HSE06 run on 4H-SiC, Cl replacing C next to a Si-site vacancy, on the hexagonal site of Si and the quasi-cubic site of C, net spin 1 μB at charge +2 and 2 μB at charge +1 (remark: the spin is unsure; may be a broken-symmetry spin state; such values missed their lab check) finished: ΔE_rel at q = +2, initial geometry q = +1 = 0.28 eV, HR factor, q = +2, starting at the q = +1 geometry = 4.5, effective phonon frequency ħΩ for charge state +2 in the +2/+1 configuration coordinate diagram = 51 meV, ΔE_rel at q = +1, initial geometry q = +2 = 0.27 eV, HR factor, q = +1, starting at the q = +2 geometry = 4.5, effective phonon frequency ħΩ for charge state +1 in the +2/+1 configuration coordinate diagram = 50 meV
r2SCAN ΔSCF run on amorphous mixed oxide of indium, gallium and zinc in the atomic proportions 5:1:6, O atom (of those within 4 Å) whose 1s level changes most at interstitial H (charge -1) (remark: not checked against measurements; a learned potential made the glass; some sites include a lasting rearrangement of the glass; most sites probably have a lower form) finished: 1-standard-deviation spread of the O 1s XPS chemical shift over 28 sites = 0.48 eV
r2SCAN run on amorphous In-Ga-Zn oxide (In:Ga:Zn = 4:1:1), O atom (bonded to 4 In; 2.62 Å from the defect) at an O vacancy holding one H (charge +1; as H on metal; the missing O was bonded to 4 In; nearest metals In at 2.1 Å, In at 2.3 Å, In at 2.5 Å, In at 2.6 Å and Ga at 3.3 Å) (remark: such values missed their lab check; a learned potential made the glass; the sign means little, as η is near 1) finished: ¹⁷O quadrupolar coupling constant C_Q = -2.69 MHz, ηQ = 0.95
PBEsol run on Ag substituting for Al at the Σ3 (111)[1-10] symmetric tilt grain boundary in CsCl-type RuAl, one solute atom per 0.62 nm² (remark: not checked against measurements; the fracture surfaces are metastable) finished: ΔW_sep per solute atom (Rice-Wang), solute at the most stable site of either fracture surface, negative for embrittlement = -0.75 eV
PBEsol on HSE06 geometries run on monoclinic HfO₂, Sn replacing Hf next to interstitial N, charge +2, spin 1/2, about C1 symmetry finished: net spin magnetization summed over all Hf sites = 0.02 electrons, net spin magnetization summed over all N sites = 0.60 electrons, net spin magnetization summed over all O sites = 0.38 electrons, net spin magnetization summed over all Sn sites = 0.01 electrons
r2SCAN ΔSCF on r2SCAN+rVV10 geometries run on NiSi(010) (clean surface, Pnma indexing, b = shortest axis), Hf atom (bonded to 4 N) of intact adsorbed Hf(NEtMe)4, coverage 0.44 per nm² (remark: not checked against measurements; the thin slab distorts; the surface is metastable, as it has a lower form; less sure for a transition metal in a compound) finished: core-level Hf 4f7/2 binding-energy shift (relative to Hf bonded to 4 N in gaseous Hf(NEtMe)4, after adding the adsorbate-free surface's work function) = 0.99 eV, initial-state part of the Hf 4f7/2 shift (relative to Hf bonded to 4 N in gaseous Hf(NEtMe)4, after adding the adsorbate-free surface's work function) = 3.42 eV, final-state (screening) part of the Hf 4f7/2 shift (relative to Hf bonded to 4 N in gaseous Hf(NEtMe)4, after adding the adsorbate-free surface's work function) = -2.43 eV
r2SCAN run on amorphous mixed oxide of indium, gallium and zinc in the atomic proportions 3:1:1, O atom (bonded to 2 In and 2 Ga at 1.89 to 2.31 Å), defect-free, quenched sample 8 (remark: such values missed their lab check; a learned potential made the glass) finished: ¹⁷O quadrupolar coupling constant C_Q = 1.73 MHz, ηQ = 0.56
r2SCAN with a full core hole run on amorphous InGaZnO4 of low density (5.53 g/cm³), O atom (neighbours Ga at 1.87 Å (which has 4 O), Zn at 1.96 Å (4 O), Zn at 2.02 Å (4 O), Zn at 2.07 Å (4 O)), defect-free, quenched sample 7, 1 eV broadening, energy scale calibrated to ZnO's measured peak (remark: not checked against measurements; a learned potential made the glass) finished: height of the only peak in the O K-edge absorption cross-section = 1.33 Mb
PBEsol on HSE06 geometries run on diamond cubic Si (space group Fd-3m), B on Si's site next to interstitial Ni, charge 0, spin 1/2, about Cs symmetry, nucleus: Si with 4 Si at 2.36 to 2.40 Å and 1 Ni at 2.77 Å, 2.77 Å from the atom with the most spin (remark: another electronic state than HSE06's) finished: spin density integrated over the atom's Voronoi cell = 0.008 electrons
PBEsol + defect scattering theory run on Al3 Sc1 (space group Pm-3m, cubic), interstitial F next to a Sc-site vacancy (remark: not checked against measurements) finished: residual resistivity per atomic percent in the dilute limit = 22.3 μΩ cm per at.%
r2SCAN+rVV10 run on adsorbate-free Al(111), surface Al atom (bonded to 9 Al, and to Ge of the adsorbate; 0.2 Å above the adsorbate-free surface's top heavy atom) beside the adsorbed product of the step GeH4 → GeH3* + H*, coverage 0.91 per nm² (remark: the product may have lower forms) finished: shortest Al-Al bond distance = 2.80 angstrom, longest Al–Al bond = 3.02 angstrom, interatomic distance of the Al-Ge bond (substrate to adsorbate) = 2.52 angstrom
ωB97M-V/SMD//B3LYP-D4 run on aqueous cleavage of the Si-Si bond of SiF3-SiH2PH2 (a cluster model of phosphorus-doped silicon) by water, 3 further explicit waters, in pure water, associative path (remark: this method missed its lab check) finished: overall free-energy barrier ΔG‡ (25 °C, largest climb from the reactants or any earlier minimum) = 90.4 kJ mol⁻¹, decadic logarithm of the Eyring–Polanyi rate per bond in s⁻¹ at 25 °C in neat water = -3.0
RPBE//rev-vdW-DF2 run on Si3H8 adsorbed on Si-terminated CoSi2(111) precovered with 3.4 (EtCp) per nm², 1.49 nm² cell (remark: the same calculation in rev-vdW-DF2 missed its lab check on clean surfaces; the layer has a lower arrangement that the search missed; the clean surface's cell may differ in width) finished: change in adsorption energy relative to the clean surface (positive = weaker binding) = 0.06 eV
HSE06 run on alpha-Al2O3 (space group R-3c), interstitial Cu, net spin 1 μB at charge +2 and 0 μB at charge +1 (remark: such values missed their lab check) finished: luminescence band width at 0 K for capture of an electron by the defect with charge +2 = 0.82 eV, emission FWHM at 0 K for hole capture in charge state +1 = 0.76 eV
G0W0@ωB97X-D3(BJ)//ωB97X-D3(BJ) run on gaseous Si(OtBu)2, name: bis(tert-butoxo)silicon (remark: not checked against measurements) finished: EB of occupied level 18 (numbered from the HOMO, degenerate levels grouped) = 22.5 eV, EB of occupied level 19 (numbered from the HOMO, degenerate levels grouped) = 25.1 eV, EB of occupied level 20 (numbered from the HOMO, degenerate levels grouped) = 30.7 eV
r2SCAN-D4/SMD//B3LYP-D4 run on Si–Ge bond-breaking reaction in the etching of SiGe by aqueous OH⁻ with N(CH₃)₄⁺, modeled by the Si(GeH₃)₂(OH)-GeH₃ cluster, 3 further explicit waters, etchant at 1 mol/L, its parts already together, associative path (remark: this method missed its lab check; in ωB97M-V/SMD it lies below a neighboring minimum, so is no barrier from that side; the vibrations don't confirm a saddle) finished: ΔG‡(TS2) with respect to the separated reactants for Si–Ge bond scission at 25 °C = 4.2 kJ mol⁻¹